{"compound": "Al₆GaP₂As₅", "space_group": "No. 160", "system": "neutral V_As defect (site 3 of 5), 42-atom cell", "method": "LDA", "remark": "doubtful", "net spin moment of the cell [μB]": 0.360, "largest spin moment on one atom [μB]": 0.022}
{"compound": "CuAsSe₂", "space_group": "No. 62", "system": "two-dimensional structure, 2 layers", "method": "rVV10", "work function [eV]": 4.71}
{"compound": "Rh2O3(II)-type Fe₂O₃", "space_group": "No. 60", "system": "Zn_Fe defect, 1 in 16", "method": "HSE", "remark": "doubtful: it includes the strain energy of another functional's geometry", "substitution energy [eV]": 2.05}
{"compound": "Rh₅Cr", "space_group": "No. 38", "method": "r2SCAN+rVV10", "volume [Å³ per atom]": 13.2}
{"compound": "In3Al2As4Sb", "space_group": "Imm2", "system": "(010) surface, 6.4 Å film", "method": "PBEsol+D3", "remark": "doubtful: it includes the strain energy of another functional's geometry", "surface energy [J/m²]": 0.82}
{"compound": "Co4AsSb3", "space_group": "Pmm2", "system": "Bi substituting for As, 1 in 4", "method": "GGA-PBEsol", "substitution energy [eV]": 0.85}
{"compound": "MnPd6Bi", "space_group": "P4/mmm", "system": "neutral Bi vacancy, 32-atom cell, from the pure elements", "method": "PET-OMat-S (machine-learned potential)", "defect formation energy [eV]": 2.21}
{"compound": "GaAl₃Ni₄Ca₂", "space_group": "No. 21", "method": "GGA-PBEsol", "density [g/cm³]": 4.759, "mean distance to the nearest neighbour [Å]": 2.518, "lattice constant a [Å]": 5.650, "lattice constant b [Å]": 10.20, "lattice constant c [Å]": 5.641, "mean distance from Ga to its 4 nearest neighbours [Å]": 2.429}
{"compound": "(101)-oriented SnInCu surface", "space_group": "No. 131", "system": "3.6 Å film", "method": "r²SCAN", "surface energy [J/m²]": 0.60}
{"compound": "C15 Co₂Ti", "space_group": "No. 227", "system": "Re_Ti defect, 12.5% Re", "method": "GGA-PBEsol", "density of states within about 0.4 eV of the Fermi level [states/eV per atom]": 1.433, "spin polarisation near the Fermi level [%]": -14.63, "largest spin moment on one atom [μB]": 0.518}
{"compound": "IrPt3Ge4", "space_group": "Pm", "system": "neutral Pt vacancy (site 2 of 3), 32-atom cell, from the pure elements", "method": "r²SCAN", "defect formation energy [eV]": 1.43}
{"compound": "AgTeSe₄", "space_group": "No. 13", "method": "optPBE-vdW", "density of states within about 0.4 eV of the Fermi level [states/eV per atom]": 0.439}
{"compound": "K2YSbS4", "space_group": "P2/m", "system": "neutral S vacancy (next to 2 Sb and 1 Y), 32-atom cell", "method": "optPBE-vdW", "theoretical widest gap near the Fermi level [eV]": 1.202, "theoretical gap between filled and empty levels [eV]": 1.202}
{"compound": "InPd₃Mg₃", "space_group": "No. 166", "system": "Au_Pd defect, 1 in 12", "method": "r²SCAN", "lattice constant a [Å]": 8.994, "lattice constant c [Å]": 5.501, "mean distance from the doped site to its 8 nearest neighbours [Å]": 2.783, "change in volume per atom [%]": 0.920}
{"compound": "Sn4C2PSe", "space_group": "Amm2", "method": "HSE12", "theoretical band gap [eV]": 0.00}
{"compound": "Al₂Pd", "space_group": "No. 225", "system": "Ag_Pd defect, 1 in 8", "method": "r²SCAN", "lattice constant a [Å]": 5.921, "mean distance from the doped site to its 8 nearest neighbours [Å]": 2.630, "change in volume per atom [%]": 0.936}